DFT results

A neutral C vacancy in trigonal Hf2ZrC3 (space group P-3m1) (Wyckoff position 2d (1/3, 2/3, 0.83), C-rich conditions) was studied in r²SCAN, where its energy of formation with atoms fixed at their unrelaxed positions equals 1.98 eV and its net moment change equals 0.0 μ_B. A neutral Pd vacancy in monoclinic Pd7Ga3 (space group C2/m) (4i site at (0.21, 0, 0.64), Pd-rich conditions) was studied in r²SCAN, where its energy of formation with atoms fixed at their unrelaxed positions equals 1.44 eV and its net moment change equals 0.0 μ_B. Within r²SCAN, a neutral Al vacancy in orthorhombic Ga4Al5 (space group Cmmm) (2c position, (x, y, z) = (0.5, 0, 0.5), aluminum-rich environment) is found to have an energy of formation with atoms fixed at their unrelaxed positions of 0.11 eV. A neutral Rb vacancy in rhombohedral Rb4CdCl6 (space group R-3c) (6a site (0, 0, 0.25), Rb-rich conditions) was studied in r2SCAN+rVV10, where its energy of formation with atoms fixed at their unrelaxed positions equals 5.69 eV and its net moment change equals 1 μ_B. Within r²SCAN, a neutral N vacancy in cubic Sc3AlN (space group Pm-3m) (N-rich conditions) is found to have an energy of formation with atoms fixed at their unrelaxed positions of 5.43 eV and a net moment change of 0.0 μ_B. Within r²SCAN, a neutral Ge vacancy in tetragonal SnGe3 (space group P-4m2) (at (0, 0.5, 0.27), Wyckoff 2g, in the Ge-rich regime) is found to have an energy of formation with atoms fixed at their unrelaxed positions of 2.64 eV. A neutral Sb vacancy in trigonal Sr3Ga3SbSi2O14 (space group P321) (Sb-rich conditions) was studied in r²SCAN, where its energy of formation with atoms fixed at their unrelaxed positions equals 14.31 eV and its net moment change equals 1 μ_B. Within r²SCAN, a neutral O vacancy in YVO2(SeO3)2 (space group Aem2) (site 4c at 0.47 0.25 0.47, O-rich) (remark: Another defect let the crystal relax to a form that is 11 meV per atom lower, so the crystal is unstable at 0 K, and these numbers are for the undistorted form) is found to have an energy of formation with atoms fixed at their unrelaxed positions of 4.10 eV and a net moment change of 2 μ_B. Within r²SCAN, a neutral Rb vacancy in triclinic Rb2Cu(H2P2O7)2·2H2O (space group P-1) (Rb-rich conditions) is found to have an energy of formation with atoms fixed at their unrelaxed positions of 5.00 eV and a net moment change of 1 μ_B. A neutral O vacancy in Ruddlesden-Popper bilayer calcium ruthenate (Wyckoff position 8b (0.12, 0.45, 0.85), in the O-rich limit) was studied in r²SCAN, where its energy of formation with atoms fixed at their unrelaxed positions equals 4.41 eV and its net moment change equals 0.0 μ_B. Within r²SCAN, a neutral Ti vacancy in Sc2TiRh5B2 (space group P4/mbm) (Ti-rich) is found to have an energy of formation with atoms fixed at their unrelaxed positions of 3.31 eV and a net moment change of 0.0 μ_B. Within r²SCAN, a neutral O vacancy in cubic bismuth silicon oxide (space group I23) (24f site at (0.01, 0.37, 0.75), O-rich conditions) is found to have an energy of formation with atoms fixed at their unrelaxed positions of 3.63 eV and a net moment change of 0.0 μ_B. A neutral O vacancy in CaSn(BO3)2 (space group R-3) (O-rich) was studied in r²SCAN, where its energy of formation with atoms fixed at their unrelaxed positions equals 6.31 eV and its net moment change equals 0.0 μ_B. Within r²SCAN, a neutral La vacancy in hexagonal lanthanum(III) oxide (space group P-3m1) (La-rich conditions) is found to have an energy of formation with atoms fixed at their unrelaxed positions of 14.67 eV and a net moment change of 1 μ_B. Within r2SCAN+rVV10, a neutral Te vacancy in trigonal GeSiTe3 (space group P-31m) (Te-rich conditions) is found to have an energy of formation with atoms fixed at their unrelaxed positions of 1.68 eV. Within r²SCAN, a neutral O vacancy in rhombohedral Sr3ZnPtO6 (space group R-3c) (O-rich conditions) is found to have an energy of formation with atoms fixed at their unrelaxed positions of 4.38 eV and a net moment change of 0.0 μ_B.